First-principles data

DFT (r2SCAN) gives the (011) surface plane of Ba$_{2}$CaH$_{6}$P$_{4}$O$_{16}$ [P2$_{1}$/c] (outermost layer BaHO$_{2}$, subsurface HO) a surface energy of 0.4 J/m².
RPA+ on r2SCAN's orbitals gives P migration by the interstitial mechanism in AlAs (zinc-blende, charge +1) (remark: r2SCAN's gap at that k-point is only 0.22 eV in one structure, and the RPA is unsure at small gaps) a migration barrier (in all three dimensions) of 0.78 eV.